{"compound": "Ba2SrWN4", "space_group": "#31", "method": "r2SCAN", "energy above hull (E_hull) [meV/atom]": 112, "cohesive energy E_c [eV per atom]": 5.19, "density [g/cm^3]": 5.83, "heat of formation with spin-orbit effects included [eV per atom]": -1.056}